crystal	space group	case	method	remark	result	experiment
scandium indium nitride (ScInN₂)	Pmmm	-	hybrid DFT (HSE06)	-	theoretical widest gap near the Fermi level 2.294 eV; theoretical gap between filled and empty levels 2.294 eV	-
O7 Sb2 Te2	C2/m	-	MVS	doubtful	hole mass (harmonic mean over directions) 1.212 m_e	-
corundum-type indium oxide	R3̄c	-	r2SCAN+rVV10	-	formation energy -1.89 eV per atom	formation enthalpy -925.92 kJ/mol (α, 298 K)
BaSr3Cu2	C2/m	-	PET-OMat-S (machine-learned potential)	-	volume 39.1 Å³ per atom	-
zinc tantalum oxide (Zn₃Ta₂O₈)	C2/c	Bi at the Zn position (site 1 of 2), 1 in every 6 substituted	r2SCAN+D3(BJ)	-	net spin moment of the cell 1 μB; largest spin moment on one atom 0.166 μB	-
Ge2 N1 Sc2 V2	I4/mmm	neutral vanadium-on-Ge antisite defect, 35 atoms per supercell	DFT (r2SCAN)	doubtful	mean outward shift of the defect site's first shell of neighbours 0.015 Å; largest shift of a host atom 0.034 Å	-
scheelite-type CaMoO4	I41/a	(001) surface, 5.7 Å film	DFT (PBEsol)	-	ionization potential 7.34 eV	-
tungsten titanium molybdenum selenide (W₂TiMoSe₈)	Cm	Ta at the W position (site 2 of 2), 1 in every 4 substituted	vdW-DF-C09	doubtful: it includes the strain energy of another functional's geometry	substitution energy -0.86 eV	-